At the HSE06 level, SnGe2Pb2 (space group Cm, monoclinic) shows a volume per atom of 32.1 Å^3/atom.

According to r2SCAN, CaMgPH (space group R-3m, rhombohedral) has a volume per atom of 18.5 Å^3/atom.

According to GAM, Mn3Co (space group Pm-3m, cubic) (on the lattice of Mn3Ir) has a density of states within about 0.2 eV of the Fermi energy of 1.110 states/eV per atom, an average band velocity magnitude at EF of 2.315 10⁵ m/s, a spin polarization near the Fermi level of -67.22 % and a largest atomic spin magnetic moment of 3.957 Bohr magnetons.

According to PET-OMAD-S (machine-learned potential), Ag3BiSe4 (space group P-43m, cubic) has an isotropic aggregate VP of 3.102 km s⁻¹, a transverse sound velocity vt of the polycrystalline aggregate of 1.053 km s⁻¹ and a ΘD (elastic) of 118.4 K.

At the AM05 level, CuGaSTe (space group I212121, orthorhombic) shows a formation energy from the elements of -0.34 eV atom⁻¹.

According to MACE-MPA-0 (machine-learned potential), Sr2IrSnN2 (space group Pmmm, orthorhombic) has a lowest optical phonon frequency at Γ (imaginary shown as negative) of -42.40 cm-1.

At the LDA (VWN) level, ScIr2Al3 (space group P6/mmm, hexagonal) (on the lattice of YIr2Al3) shows a density of states within about 0.2 eV of the Fermi energy of 0.586 states/eV per atom.

According to HISS, LaYSbSe (space group P2/m) has a density of states within about 0.4 eV of the Fermi energy of 0.350 states/eV per atom and a frequency of the highest optical mode at Γ in the computed cell of 185.4 cm-1.

At the PBEsol level, Y6NiPdAg4 (space group C2/m, monoclinic) shows an isotropic aggregate VP of 4.177 km s⁻¹, a transverse sound velocity vt of the polycrystalline aggregate of 2.111 km s⁻¹ and a ΘD (elastic) of 252.0 K.

At the HSE12 level, VWRhPt (space group Pmmm) (remark: without LO-TO splitting) shows a highest-frequency Γ mode without LO–TO splitting of 250 cm-1.

At the SevenNet-l3i5 (machine-learned potential) level, FeIr7 (space group Fm-3m, cubic) (remark: not the ground state) shows an isotropic shear modulus μ (Hill approximation) of 131.4 GPa, a Young's modulus (Voigt–Reuss–Hill average) of 346.9 GPa, a C11 of 425.1 GPa, a C12 of 269.6 GPa, a C44 of 186.7 GPa and a ν_VRH of 0.320.

At the r2SCAN+D3(BJ)-ATM level, Li5PS (space group P4/mmm) (-0.8% uniaxial strain along [001]) shows a volume per atom of 13.7 Å^3/atom.

At the r2SCAN+D4 level, RbAcTe2 (space group P63/mmc, hexagonal) shows a lowest optical phonon frequency at Γ (imaginary shown as negative) of 23.46 cm-1, a one-third of the trace of the high-frequency dielectric tensor of 5.067, a static refractive index n(0) averaged over directions of 2.251 and a birefringence (ne − no) of -0.243.

At the PBEsol level, MgRu2ZnGa2 (space group P-3m1, trigonal) shows an electron-phonon resistivity at 300 K of 24.8 μΩ-cm.

According to LDA, MgLu2SnO6 (space group R-3) (on the lattice of MgLa2SnO6) has a static relative permittivity of 15.5.

According to PET-OMat-S (machine-learned potential), LiInTe2 (space group P-3m1, trigonal) (+1.5% uniaxial strain along [11-20]) (remark: without LO-TO splitting) has a highest-frequency Γ mode without LO–TO splitting of 217 cm-1.